Simulation summary

covellite CuS (P63/mmc)
functional: PBEsol
heat of formation: -0.24 eV atom⁻¹
expt.: formation enthalpy -53 kJ/mol (hexagonal)

As2S3, isolated sheet
functional: PBEsol
lattice parameter a: 5.857 Å
lattice parameter b: 8.514 Å
out-of-plane distance between the outermost atoms: 2.554 Å

hexagonal barium silver arsenide (BaAgAs) (P63/mmc), (11-20) facet, film 4.5 angstroms in thickness
functional: LDA
E_vac − E_VBM: 3.64 eV

ScInAlGaO6 (R3)
functional: SevenNet-0 (machine-learned potential)
ΔH_mix relative to ScInAl2O6 (R3) and ScInGa2O6 (R3): 0.896 meV/atom